Computed values

HSE06 run on Mg3MoN4 [Pmn21, No. 31], molybdenum-on-nitrogen antisite, site 2a at 0 0.83 0.14 (remark: further charges may be stable) finished: (-1/-2) thermodynamic transition level above the valence band edge = 3.98 eV, (-1/-2) thermodynamic transition level below the conduction band edge = 0.28 eV
r2SCAN with HSE06 band edges run on SrZn2(AsO4)2 [P21/c], Zn vacancy, site 4e at 0.43 0.07 0.72 (remark: further charges may be stable) finished: (+2/0) thermodynamic transition level above the valence band edge = 1.18 eV, (+2/0) thermodynamic transition level below the conduction band edge = 3.90 eV, (-1/-2) thermodynamic transition level above the valence band edge = 2.67 eV, (-1/-2) thermodynamic transition level below the conduction band edge = 2.41 eV